Simulation summary

At the HSE06 level, hexagonal MnMoN2 (P63/mmc) (remark: not the ground state) shows a mean atomic volume of 10.0 A^3/atom.
At the PBEsol level, orthorhombic Cd3S2Se (Cmc21) shows a mean atomic volume of 25.8 A^3/atom.
At the vdW-DF3-opt1 level, monoclinic F8HfSn2 (C2/m) shows a mean atomic volume of 16.7 A^3/atom.
At the PBEsol level, rhombohedral Cu3S3SeV (R3m) (+0.75% uniaxial deformation along [11-20]) shows a mean atomic volume of 19.3 A^3/atom.
At the PBEsol level, V4CoAg (P4/mmm) shows a mean atomic volume of 13.1 A^3/atom.
At the HSE06 level, monoclinic GeI2Sr4Te (P2/m) (+3% uniaxial deformation along [100]) shows a mean atomic volume of 39.8 A^3/atom.
According to LDA, rhombohedral BiNaTe2Zr2 (R-3m) has a mean atomic volume of 26.6 A^3/atom.
At the PET-OMat-S (machine-learned potential) level, Na2TlPSe4 (I-42m) shows a mean atomic volume of 29.5 A^3/atom.
At the PET-MAD-S 1.6 (machine-learned potential) level, rhombohedral Ga2P2Sr (R-3m) shows a mean atomic volume of 22.4 A^3/atom.
At the r2SCAN level, monoclinic CNaP (Cc) shows a mean atomic volume of 22.8 A^3/atom.
At the LDA level, triclinic Ge2PbSi8Sn (P1) (biaxially strained by -1.2% in the (010) plane) shows a mean atomic volume of 21.6 A^3/atom.
According to r²SCAN+D3(BJ), SnBr2I2 (C2/c) (at 4.5 GPa) has a mean atomic volume of 32.0 A^3/atom.
At the r2SCAN level, trigonal Ru3SnTi2 (P-3m1) shows a mean atomic volume of 15.0 A^3/atom.
At the r2SCAN level, cubic Au7Fe (Fm-3m) (remark: not the ground state) shows a mean atomic volume of 17.1 A^3/atom.
At the HSEsol level, tetragonal CdMgS2 (P4/mmm) shows a mean atomic volume of 18.6 A^3/atom.
At the HSE06 level, tetragonal AgPdY2 (P4/mmm) (biaxially strained by -2% in the (110) plane) shows a mean atomic volume of 22.4 A^3/atom.